gas-phase DEA reaction C2H5I + e⁻ → C2H5⁻ + I, parent molecule: iodoethane; r2SCAN-D4//ωB97X-D3(BJ) (remark: not checked against measurements); thermochemical threshold energy at 0 K: 2.62 eV
gas-phase dissociative ionization e⁻ + GaMeCl2 → GaCl2 + CH3⁺ + 2 e⁻; B2GP-PLYP-D3(BJ)//ωB97X-D3(BJ) (remark: not checked against measurements); thermochemical threshold energy at 0 K: 12.95 eV
gas-phase dissociative electron attachment e⁻ + BiMe3 → BiMe2⁻ + CH3; CCSD(T)//ωB97X-D3(BJ) (remark: not checked against measurements); thermochemical threshold energy at 0 K: 1.21 eV
gas-phase dissociative ionization e⁻ + Mo(MeCp)(NO) → Mo(MeCp) + NO⁺ + 2 e⁻; PBE0-D3(BJ)//ωB97X-D3(BJ) (remark: not checked against measurements; a ground state's spin is unsure); thermochemical threshold energy at 0 K: 13.15 eV